Relaxed structures from a DFT study of a free-standing 3.01 nm thick (0001) film of Ti (P63/mmc); 13 atomic layers

They can include metastable forms, forms that only their symmetry keeps from distorting, and reference structures, such as a clean host or a free molecule. Many lattices were held, and may come from another functional.

A film (13 Ti atoms), relaxed in PBEsol:
13
Lattice="2.9357 0 0 1.4679 2.5424 0 0 0 42.8" pbc="T T F"
Ti 1.468 0.847 7.864
Ti 2.936 1.695 9.979
Ti 1.468 0.847 12.316
Ti 2.936 1.695 14.571
Ti 1.468 0.847 16.845
Ti 2.936 1.695 19.122
Ti 1.468 0.847 21.4
Ti 2.936 1.695 23.678
Ti 1.468 0.847 25.955
Ti 2.936 1.695 28.229
Ti 1.468 0.847 30.484
Ti 2.936 1.695 32.821
Ti 1.468 0.847 34.936

A film (13 Ti atoms), relaxed in r2SCAN:
13
Lattice="2.9357 0 0 1.4679 2.5424 0 0 0 42.8" pbc="T T F"
Ti 1.468 0.847 7.607
Ti 2.936 1.695 9.766
Ti 1.468 0.847 12.156
Ti 2.936 1.695 14.446
Ti 1.468 0.847 16.768
Ti 2.936 1.695 19.084
Ti 1.468 0.847 21.4
Ti 2.936 1.695 23.716
Ti 1.468 0.847 26.032
Ti 2.936 1.695 28.354
Ti 1.468 0.847 30.644
Ti 2.936 1.695 33.034
Ti 1.468 0.847 35.193

A film (13 Ti atoms, net moment 2.3 μB), relaxed in r2SCAN:
13
Lattice="2.9357 0 0 1.4679 2.5424 0 0 0 42.8" pbc="T T F"
Ti 1.468 0.847 7.565
Ti 2.936 1.695 9.763
Ti 1.468 0.847 12.168
Ti 2.936 1.695 14.453
Ti 1.468 0.847 16.773
Ti 2.936 1.695 19.085
Ti 1.468 0.847 21.4
Ti 2.936 1.695 23.715
Ti 1.468 0.847 26.027
Ti 2.936 1.695 28.347
Ti 1.468 0.847 30.632
Ti 2.936 1.695 33.037
Ti 1.468 0.847 35.235
